Formula, Symmetry, System, Theory, Ionization potential (IP) [eV]
MoSeS, C2/m, "sheet, 2 layers", DFT (LDA), 5.5